Calculated properties

crystal  method  remark  result
single cobalt adatom on Ta(110) whose surface layer is a quarter Pb  transition-state theory on RPBE with r²SCAN+rVV10's prefactor  not checked against measurements; the adatom is metastable, as it's lower once it enters or rearranges the surface; functionals disagree on its spin; the added element's arrangement is assumed  site-to-site jump frequency per path along the easiest direction at 25 °C 3e-11 s⁻¹; site-to-site jump frequency per path along the easiest direction at 100 °C 1.3e-06 s⁻¹; site-to-site jump frequency per path along the easiest direction at 250 °C 0.26 s⁻¹; site-to-site jump frequency per path along the easiest direction at 400 °C 230 s⁻¹
individual Mg adatom on the (2×1) reconstruction of Ge(100) with all dimer atoms singly H-terminated  transition-state theory on PBEsol with r²SCAN+rVV10's prefactor  the same calculation in r2SCAN+rVV10 missed its lab check on barriers  site-to-site jump frequency per path along the easiest direction at 25 °C 1.1e+07 s⁻¹; site-to-site jump frequency per path along the easiest direction at 100 °C 1.5e+08 s⁻¹; site-to-site jump frequency per path along the easiest direction at 250 °C 2.8e+09 s⁻¹; site-to-site jump frequency per path along the easiest direction at 400 °C 1.4e+10 s⁻¹
isolated Pt adatom on 1 ML pseudomorphic Ru/Pt(111)  transition-state theory on RPBE with PBEsol's prefactor  not checked against measurements; the added element's arrangement is assumed  site-to-site jump frequency per path along the easiest direction at 25 °C 62000 s⁻¹; site-to-site jump frequency per path along the easiest direction at 100 °C 2.1e+06 s⁻¹; site-to-site jump frequency per path along the easiest direction at 250 °C 1.1e+08 s⁻¹; site-to-site jump frequency per path along the easiest direction at 400 °C 1e+09 s⁻¹
isolated iridium adatom on the (111) surface of gold subjected to 3% tensile biaxial strain  transition-state theory on PBEsol with r²SCAN+rVV10's prefactor  not checked against measurements; the adatom is metastable, as it's lower once it enters or rearranges the surface; functionals disagree on its spin  site-to-site jump frequency per path along the easiest direction at 25 °C 1.6e+09 s⁻¹; site-to-site jump frequency per path along the easiest direction at 100 °C 7.2e+09 s⁻¹; site-to-site jump frequency per path along the easiest direction at 250 °C 4e+10 s⁻¹; site-to-site jump frequency per path along the easiest direction at 400 °C 1.1e+11 s⁻¹
isolated Ir adatom on single-layer WS2  transition-state theory on r²SCAN+rVV10  this method missed its lab check on barriers  site-to-site jump frequency per path along the easiest direction at 25 °C 1.3e-05 s⁻¹; site-to-site jump frequency per path along the easiest direction at 100 °C 0.050 s⁻¹; site-to-site jump frequency per path along the easiest direction at 250 °C 640 s⁻¹; site-to-site jump frequency per path along the easiest direction at 400 °C 120000 s⁻¹
Ti adatom on Ti(0001), ε_biax = −3%  transition-state theory on r²SCAN+rVV10  not checked against measurements; the clean slab's structure differs between functionals; the prefactor is assumed, and may be tenfold off  site-to-site jump frequency per path along the easiest direction at 25 °C 7.2e+08 s⁻¹; site-to-site jump frequency per path along the easiest direction at 100 °C 5.5e+09 s⁻¹; site-to-site jump frequency per path along the easiest direction at 250 °C 6.2e+10 s⁻¹; site-to-site jump frequency per path along the easiest direction at 400 °C 2.5e+11 s⁻¹
a single Ni adatom on Cu(100) under 1.5% of biaxial tension  transition-state theory on r²SCAN+rVV10  not checked against measurements  site-to-site jump frequency per path along the easiest direction at 25 °C 2.9 s⁻¹; site-to-site jump frequency per path along the easiest direction at 100 °C 770 s⁻¹; site-to-site jump frequency per path along the easiest direction at 250 °C 450000 s⁻¹; site-to-site jump frequency per path along the easiest direction at 400 °C 1.6e+07 s⁻¹
Os adatom on Pd(100)  transition-state theory on r²SCAN+rVV10 with PBEsol's prefactor  this method missed its lab check on barriers; the adatom is metastable, as it's lower once it enters or rearranges the surface; the slab's magnetism may be an artefact  site-to-site jump frequency per path along the easiest direction at 25 °C 2e-11 s⁻¹; site-to-site jump frequency per path along the easiest direction at 100 °C 8.9e-07 s⁻¹; site-to-site jump frequency per path along the easiest direction at 250 °C 0.18 s⁻¹; site-to-site jump frequency per path along the easiest direction at 400 °C 160 s⁻¹
Fe adatom on Hf(0001)  transition-state theory on RPBE with PBEsol's prefactor  the same calculation in r2SCAN+rVV10 missed its lab check on barriers; the adatom is metastable, as it's lower once it enters or rearranges the surface; functionals disagree on its spin; the slab's magnetism may be an artefact  site-to-site jump frequency per path along the easiest direction at 25 °C 2.4e+10 s⁻¹; site-to-site jump frequency per path along the easiest direction at 100 °C 7.6e+10 s⁻¹; site-to-site jump frequency per path along the easiest direction at 250 °C 2.8e+11 s⁻¹
a single Mn adatom on Mg(0001)  transition-state theory on r²SCAN+rVV10  this method missed its lab check on barriers; only a scale, as the barrier is under 3 kT  site-to-site jump frequency per path along the easiest direction at 25 °C 8.6e+11 s⁻¹; site-to-site jump frequency per path along the easiest direction at 100 °C 9.7e+11 s⁻¹; site-to-site jump frequency per path along the easiest direction at 250 °C 1.1e+12 s⁻¹; site-to-site jump frequency per path along the easiest direction at 400 °C 1.2e+12 s⁻¹
single tungsten adatom on Al(111) whose surface layer is a quarter Mn  transition-state theory on PBEsol  not checked against measurements; the adatom is metastable, as it's lower once it enters or rearranges the surface; a lower route may have been missed; the adatom is partly embedded, or the surface buckles under it; the added element's arrangement is assumed; the prefactor is assumed, and may be tenfold off  site-to-site jump frequency per path along the easiest direction at 25 °C 8.5e-45 s⁻¹; site-to-site jump frequency per path along the easiest direction at 100 °C 2.9e-33 s⁻¹; site-to-site jump frequency per path along the easiest direction at 250 °C 4.3e-20 s⁻¹; site-to-site jump frequency per path along the easiest direction at 400 °C 9.1e-13 s⁻¹
a single Pb adatom on monolayer 1T-PtS2  transition-state theory on rev-vdW-DF2 with r²SCAN+rVV10's prefactor  the same calculation in r2SCAN+rVV10 missed its lab check on barriers; only a scale, as the barrier is under 3 kT  site-to-site jump frequency per path along the easiest direction at 25 °C 1.3e+11 s⁻¹; site-to-site jump frequency per path along the easiest direction at 100 °C 2.2e+11 s⁻¹; site-to-site jump frequency per path along the easiest direction at 250 °C 3.9e+11 s⁻¹; site-to-site jump frequency per path along the easiest direction at 400 °C 5.5e+11 s⁻¹